Calculated properties

The (100) surface of Ga5PAs2Sb2 in I-4m2 (6.2 Å film) was studied in DFT (r2SCAN), where its surface energy σ equals 0.68 J/m^2.